r²SCAN gives a periodically ordered alloy containing 1 Ir_Cu per 16 Cu lattice sites in Cu in Fm-3m (neutral Cu15Ir cell of symmetry Im-3m, in tension along [110], other stresses relaxed) (remark: not checked against measurements; earlier instabilities weren't tested) an ideal tensile strength (first peak of the true stress) of 5.70 GPa, an engineering tensile strain at the peak stress of 7.5 % and a change in the ideal tensile strength from the pure host's of 4.8 %.